crystal, method, remark, result
gas-phase reaction GaMe2(NEt2) → GaMe2(NHEt) + C2H4, PBE0-D3(BJ), not checked against measurements, single-step enthalpy barrier at 298 K 272.4 kJ/mol; single-step entropy of the transition state relative to the reactants at 298 K and 1 bar -1 J/(mol K)
gas-phase reaction SnCl3(NHMe) → SnHCl3 + HN=CH2, r2SCAN-D4//PBE0-D3(BJ), not checked against measurements, single-step enthalpy barrier at 298 K 234.6 kJ/mol